Calculated properties

According to mBEEF, Ti2Pd2AlSb (I-42d) (remark: doubtful: it includes the strain energy of another functional's geometry) has a formation enthalpy of -0.75 eV atom⁻¹.

At the SCAN+rVV10 level, RbK2ReO4 (I-4) shows a formation enthalpy of -1.83 eV atom⁻¹.

According to HSE06, Ti4Fe5Ga (P4/mmm) (remark: doubtful: it includes the strain energy of another functional's geometry) has a formation enthalpy of 0.06 eV atom⁻¹.

According to r2SCAN+D3(BJ), Hf3S4Se2 (P31m) has a formation enthalpy of -1.78 eV atom⁻¹.

At the PBEsol level, Ag3InSn2 (Cmcm) shows a formation enthalpy of -0.01 eV atom⁻¹.

According to BLYP, KBiSe2 (R3m) (remark: doubtful: it includes the strain energy of another functional's geometry) has a formation enthalpy of -0.78 eV atom⁻¹.

At the HSE06 level, RhPt2Sn4 (R-3m) (remark: doubtful: it includes the strain energy of another functional's geometry) shows a formation enthalpy of -0.60 eV atom⁻¹.

According to vdW-DF, Ba3FeSb2O6 (P-3m1) (remark: not the ground state; doubtful: it includes the strain energy of another functional's geometry) has a formation enthalpy of -1.95 eV atom⁻¹.

According to PBEsol, RhAg7 (Fm-3m) has a formation enthalpy of 0.09 eV atom⁻¹.

At the HSE06 level, Ta3WN4 (C2) shows a formation enthalpy of -0.94 eV atom⁻¹.

According to r2SCAN+SOC, CaPtGa2 (Cmcm) has a formation enthalpy of -0.84 eV atom⁻¹.

At the PBEsol level, Ti7Fe5Co (Cm) shows a formation enthalpy of -0.30 eV atom⁻¹.

According to HSE06, Sc2SbTe (P63/mmc) (remark: doubtful: it includes the strain energy of another functional's geometry) has a formation enthalpy of -1.27 eV atom⁻¹.

At the LAK level, Ge2Te3 (P-31m) (remark: doubtful: it includes the strain energy of another functional's geometry) shows a formation enthalpy of 0.06 eV atom⁻¹.

At the MACE-MPA-0 (machine-learned potential) level, FeCo3Ga2 (P-3m1) shows a formation enthalpy of -0.24 eV atom⁻¹.

At the r2SCAN+SOC level, Ti3InN (C2/m) shows a formation enthalpy of -0.96 eV atom⁻¹.

According to r2SCAN+SOC, CsRb2LaF6 (C2/m) (remark: doubtful: it includes the strain energy of another functional's geometry) has a formation enthalpy of -3.49 eV atom⁻¹.

At the MACE-MPA-0 (machine-learned potential) level, Ba3Ga2GeSi (C2/c) shows a formation enthalpy of -0.51 eV atom⁻¹.

According to rev-vdW-DF2, ScInAlN3 (C2/c) (remark: doubtful: it includes the strain energy of another functional's geometry) has a formation enthalpy of -1.00 eV atom⁻¹.

According to PET-OMat-S+D3(BJ) (machine-learned potential), HfSSe (Cm) has a formation enthalpy of -1.52 eV atom⁻¹.

At the HSE06 level, CuIn2AsTe2 (I-4m2) (remark: doubtful: it includes the strain energy of another functional's geometry) shows a formation enthalpy of -0.41 eV atom⁻¹.

At the HSE06 level, PbSnSe2 (R-3m) (remark: doubtful: it includes the strain energy of another functional's geometry) shows a formation enthalpy of -0.50 eV atom⁻¹.

According to HSE06, ScZrFeSiGe (Cm) has a formation enthalpy of -0.56 eV atom⁻¹.

According to PBEsol, Mg3HfAu4 (P4/mmm) has a formation enthalpy of -0.57 eV atom⁻¹.